Calculated properties

We ran r2SCAN+rVV10 with HSE06 band edges on an Ag(001)/fluorite-structured PbF2(111) stack and found that its electron barrier height is 2.03 eV.